DFT results

| Compound | Space group | Method | Remark | Magnetic moment [μ_B/atom] |
|---|---|---|---|---|
| BaWS$_4$ | I4$_1$/a | r²SCAN+rVV10 | - | 0.00 |
| LiSrBiMoO$_6$ | P2$_1$/m | r2SCAN | - | 0.00 |
| Mg4Zn4P12ON24 | P-43m | r²SCAN+rVV10 | - | 0.00 |
| Hf$_2$Zr$_2$Hg$_2$C$_3$ | R$\bar{3}$m | r2SCAN | - | 0.00 |
| Sr2Pb2Ti3O10 | Fmm2 | r2SCAN | - | 0.00 |
| iron orthosilicate spinel | - | HSE06 | - | 0.00 |
| chalcopyrite silver indium selenide | - | r²SCAN+rVV10 | - | 0.00 |
| ordered InAs$_{0.25}$P$_{0.75}$ | Pmn2$_1$ | r²SCAN+rVV10 | - | 0.00 |
| Rb$_2$WS$_4$ (rubidium tetrathiotungstate) | C2/m | r²SCAN+rVV10 | - | 0.00 |
| Cs20Li2Ag8BiTa9Te40 | F222 | r²SCAN+rVV10 | - | 0.00 |
| ThTcGaH2 | P63/mmc | r2SCAN | - | 0.00 |
| Li$_{17}$MnN$_6$ | Immm | r2SCAN | - | 0.00 |
| Sc$_2$Mg$_3$Sn$_3$ | P6$_3$/mcm | r2SCAN | - | 0.00 |
| Hf5Zr4Pt18 | F-43m | r2SCAN | - | 0.00 |
| LiMnSc$_3$HfTe$_8$ | R3m | r2SCAN | the magnetic order is undecided | 0.36 |
| Mg$_4$InSbTe$_4$ | C222$_1$ | HSE06 | - | 0.00 |
| HgZr$_3$N$_2$ | P6$_3$/mmc | r2SCAN | - | 0.00 |
| tetragonal inverse spinel zinc germanate | - | r2SCAN | - | 0.00 |
| TlCu$_4$Au$_3$O$_{12}$ | Im$\bar{3}$ | r2SCAN | - | 0.00 |
| ordered Ac$_2$Te$_{0.5}$Se$_{0.5}$S$_2$ | P2$_1$/m | r²SCAN+rVV10 | - | 0.00 |
| KTaW$_2$Si$_6$N$_{12}$ | P$\bar{6}$2m | r2SCAN | - | 0.00 |
| Cs$_8$Li$_5$Cu$_3$Te$_8$ | P222 | HSE06+D3 | - | 0.00 |
| GeB$_3$O$_6$ | P2$_1$/c | r2SCAN | - | 0.00 |
| Ba$_3$Ag$_4$ | Immm | r²SCAN+rVV10 | - | 0.00 |